First-principles data

## TiVWC3 (space group #174)
DFT-HSE06 results
heat of formation: -0.15 eV/atom

## Co5Ni (space group P4/mmm)
AM05 results
heat of formation: 0.01 eV/atom

## TlSb2O4Br (space group #123)
DFT-PBEsol results
heat of formation: -1.14 eV/atom

## NbMg2O3 (space group #12)
DFT-HSE06 results
heat of formation: -2.15 eV/atom

## YAlCO (space group P63mc)
DFT-PBEsol results
heat of formation: -1.71 eV/atom

## Ag2RhCoTe8 (space group #12)
DFT-HSE06 results
heat of formation: -0.19 eV/atom

## SnMoO4 (space group I41md)
DFT-PBEsol results
remark: not the ground state
heat of formation: -1.75 eV/atom

## GaAl2Cu3S6 (space group #12)
DFT-r2SCAN results
heat of formation: -0.74 eV/atom